Calculated properties

[r2SCAN+rVV10] bare W(110) surface, tetrakis(dimethylamido)zirconium adsorbed on a full inhibitor layer of butanethiol (bound by BuSH → C4H9S* + ½ H2; 6.1 per nm²), less one molecule per cell,, supercell area of 1.48 nm² (remark: the reference layer relaxed to a lower form): closest approach of the molecule's N to any inhibitor H atom = 2.57 Å, vertical position of the precursor's Zr atom relative to the topmost non-hydrogen atom of the unperturbed layer, positive above = 2.9 Å, Q_Bader(adsorbate) = 0.02 e